DFT results

## low-density a-InGaZnO4 (ρ = 5.24 g/cm³), O atom (bonded to 1 In, 1 Ga and 1 Zn; 2.64 Å from the defect) at an O vacancy holding one H (charge -1; as H on metal; the missing O was bonded to 2 In, 1 Ga and 1 Zn; nearest metals Zn at 1.8 Å, Ga at 1.9 Å, In at 2.0 Å, In at 2.6 Å and In at 3.8 Å)
LAK on r2SCAN geometries results
remark: such values missed their lab check; a learned potential made the glass; it may ionize in a larger cell; metals trap two of the electrons, and in HSE06 such forms are almost never as stable as charge +1
C_Q (e²qQ/h) of ¹⁷O: 4.90 MHz